Calculated properties

Compound	Space group	expt.	Method	Formation energy [eV/atom]
Hf2Au2N	P-3m1	-	r²SCAN	-1.0
ordered Cd0.5Zn0.5O	Pna21	-	HSE06	-1.3
Hf5Sn2B8	P-6m2	-	r²SCAN	-0.9
Cu2Si4O9	P21/c	-	r²SCAN+U+rVV10	-2.5
C32H34BO4N	P1	-	r²SCAN+D4	-0.1
Gd2O3	P63mc	Gd2O3 (Ia-3): formation enthalpy -434 kcal/mol, or -3.76 eV/atom	r²SCAN	-3.6
CuAlO(OH)2	P21	-	r²SCAN+D4	-1.7
Rb6Cu3MnTa2Se4S8	Fddd	-	r²SCAN	-1.1